(100) silicon substrate, originally bare with buckled dimers in a p(2×2) pattern, that has taken up 0.8 × 10¹⁴ HCl/cm², recoil ejection of SiCl from the surface, single trajectory, recoil energy 9.184 eV, whole SiCl group kicked along the outward surface normal, 3 Si–Si bonds to the surface, group's Si atom 1.94 Å below the topmost atom, 1.18 nm² cell, 0 K by r²SCAN molecular dynamics => magnetic moment summed over the atomic spheres of the SiCl at 126.62 fs 0.20 μ_B, magnetic moment summed over the atomic spheres of the SiCl at 170.62 fs 0.26 μ_B, magnetic moment summed over the atomic spheres of the SiCl at 234.42 fs 0.29 μ_B